{"compound": "N3PSi", "space_group": "P21, No. 4", "system": "(10-1) face", "method": "DFT (r2SCAN)", "surface energy [J/m²]": 1.4}